First-principles data

Within transition-state theory on rev-vdW-DF2//r2SCAN+rVV10, the reaction [C4H9S]* + MoOCl4 → Cl* + [C4H9S]MoOCl3* at a full inhibitor layer of butanethiol (bound by BuSH → C4H9S* + ½ H2; 5.6 per nm²), less one molecule per cell, on bare TiN(100) (1.78 nm² cell, gas at 10 Pa) (remark: not checked against measurements; from a constrained structure, not a true saddle; in the adsorbed product the ligand only bridges to the surface; other bonds change too; the adsorbed precursor is ionized, so this holds only at about one per cell; the product can fall back, so it assumes a further step that takes 1 s; the reference layer relaxed to a lower form; the top may be a constrained point on the way into the layer; with estimated vibrations) is found to have a base-10 logarithm of the per-site net rate in s⁻¹ at 250 °C, assuming no competing reactions of -5.2, a base-10 logarithm of the per-site net rate in s⁻¹ at 400 °C, assuming no competing reactions of -7.3 and a base-10 logarithm of the per-site net rate in s⁻¹ at 550 °C, assuming no competing reactions of -8.6.

gaseous SiH3(OMe) (name: methoxysilane) was studied in ωB97X-D3(BJ), where its net Hirshfeld charge on the Si atom equals 0.38 e, its least positive Hirshfeld partial charge on a single terminal hydrogen at the silicon center equals -0.08 e, its max. Hirshfeld charge per terminal H on central Si equals -0.07 e and its Hirshfeld charge on the methoxy ligand equals -0.15 e.